At the SCAN level, Na2ZnSn2S6 (space group Fdd2) shows a formation energy of -0.83 eV/atom.